DFT results

| Crystal | Space group | Theory | Remark | ΔH_mix relative to Ag2CuPSe4 (I-4) and Au2CuPSe4 (I-4) [meV/atom] |
|---|---|---|---|---|
| AgAuCuPSe4 | I-4 | r2SCAN meta-GGA | doubtful: the cell and its end members may not have kept one structure | -2.138 |